Formula & Space group & System & Functional & Remark & Result \\
\hline
hydroxylated (101) face of α-cristobalite SiO₂ with 4.9 OH nm⁻² present as single silanols & - & gain peak (mostly the symmetric C-H stretch of CH2 bonded to C and O) in the infrared difference spectrum (after less before, reacting groups only, field normal to the surface, 20 cm-1 line width) of the step O-H* + SiMe3(OEt) → O-SiMe2(OEt)* + CH4, 1.6 nm² cell & r2SCAN+rVV10 & such values missed their lab check in r2SCAN+rVV10; the product may have lower forms & harmonic wavenumber 2995 cm-1 \\
bare Si(001)-2×1 & - & band of the rock of BH2 bonded to Si and Sn (one mode per cell) at the reacting site after the step BH3(g) → BH2* + H* (at the two atoms of one dimer (bare Si and bare Sn)), 2.4 nm² cell & DFT (PBEsol) & the product may have lower forms & harmonic wavenumber 515 cm-1 \\
wurtzite ZnO & P63mc & N on O's site next to interstitial Li, charge 0, Cs symmetry, local vibrational mode: the highest of 6, shared by the defect's Li and N & PBEsol at r2SCAN's lattice & its lab check passed, but had no case like this & harmonic wavenumber 654 cm-1 \\
HfO2 & Pca21 & Zr on Hf's site next to interstitial O, charge 0, at a 3-fold site of O, C1 symmetry, local vibrational mode: the only one, mainly a stretch of O-O & HSE06 at r2SCAN's lattice & its lab check passed, but had no case like this & harmonic wavenumber 1054 cm-1 \\
clean Mo(110) surface & - & band of the C-H stretch of CH3 bonded to C (the higher in wavenumber of 2 such; 2 modes per cell) at the reacting site after the step SiH3(NiPr2) → SiH3* + NiPr2*, 1.1 nm² cell & rev-vdW-DF2 & such values missed their lab check in r2SCAN+rVV10; the product may have lower forms & intensity-weighted ⟨ν̃_harm⟩ 2975 cm-1 \\
wurtzite AlN & - & Zr–H complex (Zr_Al–Hᵢ), charge -1, Cs symmetry, local vibrational mode: the 2nd highest of 3 & r2SCAN meta-GGA & - & harmonic wavenumber 1530 cm-1; ω_harm (defect H → D) 1100 cm-1 \\
hexagonal La2O3 & P-3m1 & interstitial O next to interstitial O, charge -2, at a 6-fold site of O, C1 symmetry, local vibrational mode: the 2nd highest of 6, mostly of atoms other than the defect's O and O & HSE06 at r2SCAN's lattice & its lab check passed, but had no case like this & harmonic mode frequency ω (70-site supercell, Brillouin zone sampled at one point) 600 cm-1 \\
β-Si₃N₄(0001) with 6.0 NH₂/nm² and 6.0 NH/nm² & - & band of the C-O stretch of CO bonded to Ru (the higher in wavenumber of 2 such; one mode per cell) at the reacting site after the step Ru(dmbd)(CO)3 → Ru(dmbd)(CO)2* + CO (dmbd = 2,3-dimethylbutadiene), 1.5 nm² cell & rev-vdW-DF2 & such values missed their lab check in r2SCAN+rVV10; the product may have lower forms & harmonic wavenumber 1953 cm-1 \\
hydroxylated α-Al2O3(0001), with 15.3 bridging OH per nm² & - & gain peak (mostly the umbrella of CH3 bonded to C) in the infrared difference spectrum (after less before, reacting groups only, field normal to the surface, 20 cm-1 line width) of the step Ru(dmbd)(CO)3 → Ru(dmbd)(CO)2* + CO (dmbd = 2,3-dimethylbutadiene), 1.4 nm² cell & r2SCAN+rVV10 & such values missed their lab check in r2SCAN+rVV10; the product may have lower forms & harmonic wavenumber 1400 cm-1 \\
hydroxylated MgO(111), with 13.1 bridging OH per nm² & - & band of the C-H stretch of CH3 bonded to N (the highest in wavenumber of 3 such; 3 modes per cell) at the reacting site after the step O-H* + Hf(NMe2)4 → O-Hf(NMe2)3* + HNMe2, 0.9 nm² cell & rev-vdW-DF2 & such values missed their lab check in r2SCAN+rVV10; the product may have lower forms & intensity-weighted ⟨ν̃_harm⟩ 2992 cm-1 \\
tungstenite (WS₂) & P6₃/mmc, #194 & N–vacancy complex (N_S–V_W), 2H polytype, at the measured lattice, charge 0, Cs symmetry, local vibrational mode: the 2nd highest of 2 & DFT (PBEsol) & - & harmonic wavenumber 484 cm-1 \\
bare (110) surface of InP & - & band of the rock of CH3 bonded to Si (mixed with the antisymmetric Si-C stretch of CH3 bonded to Si; the 4th highest in wavenumber of 4 such; 2 modes per cell) at the reacting site after the step SiMe3(NMe2) → SiMe3* + NMe2*, 1.5 nm² cell & rev-vdW-DF2 & the product may have lower forms & intensity-weighted ⟨ν̃_harm⟩ 689 cm-1 \\